Simulation summary

| formula | space group | case | method | remark | ΔE$_f$ [eV] |
|---|---|---|---|---|---|
| Ca$_5$In$_2$ | C2/c | neutral missing indium atom (VIn), 28-atom supercell, In-rich conditions | PBEsol | - | 2.11 |
| MgPt6Sn | P4/mmm | neutral Pt vacancy (next to 4 Mg and 8 Pt), 32-atom cell, from the pure elements | HSE06 | doubtful: it includes the strain energy of another functional's geometry | 2.34 |